Computed values

compound & case & method & remark & transition level below conduction band (+1/-1) [eV] \\
\hline
F_O defect in melt-quenched amorphous InGaZnO₄ (quench rate: 270 K/ps) & O site originally coordinated by Ga (1.82 Å) and two In (2.13 and 2.18 Å) & HSE06 & a learned potential made the glass; not checked against measurements; one site in one model & -0.53 \\